Computed values

Crystal  System  Functional  Remark  Fracture-surface segregation energy of an interstitial solute relative to bulk NiSi2, solute on the NiSi2 side (negative if bound) [eV]
interstitial C at the coincidence interface of Si-terminated NiSi2(111) with N-terminated TiN(111)  one solute atom per 0.88 nm², matched at 7:12 surface cells, rotated by 10.9°, TiN strained by -2.8% and -2.8%  r2SCAN meta-GGA  not checked against measurements; an idealized interface, with no sites tried inside the TiN; the conductor would break within itself first; the fracture surfaces are metastable  -2.62